formula	symmetry	theory	volume per atom [Å³/atom]
CdHf2C	R-3m, rhombohedral	PET-OMat-S (machine-learned potential)	18